Simulation summary

Q: What does PBEsol+D3(BJ) give for a selenium atom occupying a germanium lattice site (Se_Ge) in inverse perovskite Sr3GeO in No. 62 (1 out of 8)?
A: The calculated largest gap near EF is 0.360 eV and the calculated E_LUMO − E_HOMO is 0.000 eV.